crystal; space group; case; functional; tensile surface stress averaged over directions [N/m]
Sc2Mg2CuAu2Zn(001) slab; P-4m2; top layer a half-occupied layer of AuZn, then ScMg; r2SCAN; 0.9
TaNb5C4(100) slab; C2/m; top layer Nb2C, then TaNbC2; r2SCAN; 2.3
Eu3Al2As4(10-1) slab; C2/c; top layer Al, then EuAs; r2SCAN+rVV10; 0.2
Nb5Cu4Si4; I4/m; (001) surface, ending in Nb5Cu4Si4 over Nb5Cu4Si4; r2SCAN; 2.6
La3NS3; Pnma; (101) surface, ending in S (out of LaS2) over LaS (out of LaS2) and La; r2SCAN; -0.3
PdIn(111) slab; Pm-3m; top layer a half-occupied layer of Pd, then In; r2SCAN; 2.3
Sc4GeTe3(110) slab; Cmmm; top layer a half-occupied layer of Te, then 2 Sc; r2SCAN; 0.5
chalcopyrite zinc tin arsenide(101) slab; -; top layer a half-occupied layer of As, then Zn; r2SCAN+rVV10; 1.2
MoPt2-type VPt2(001) slab; -; top layer Pt, then V; r2SCAN; 3.1
Tb2Ni2Sn(100) slab; P4/mbm; top layer Tb, then Ni; r2SCAN; 1.1
SrCaSe2(10-17) slab; R-3m; top layer a half-occupied layer of Ca, then Se; r2SCAN+rVV10; 0.1
hexagonal Pd2Ge; P-62m; (10-10) surface, ending in Pd over Ge, Pd and Pd2Ge; r2SCAN; 0.9
La2Fe2I(10-13) slab; P63/mmc; top layer I, then LaFe; r2SCAN+rVV10; 0.4
AgTeO2(NO3); Pbcn; (110) surface plane, top layer Ag, then 2 O; r2SCAN; 0.1
LaCuGe2(001) slab; Cmcm; top layer LaCuGe2, then LaCuGe2; r2SCAN; 1.5
YScPt2Ga4(100) slab; Amm2; top layer a half-occupied layer of YPt, then Ga; r2SCAN; 1.2